Simulation summary

* Al$_3$NiRu$_2$ (Cmmm, #65), iron dopant on a ruthenium site (Fe$_{Ru}$), 25% Fe-doped: GGA-PBE (remark: doubtful) density of states within about 0.4 eV of the Fermi level 0.402 states/eV per atom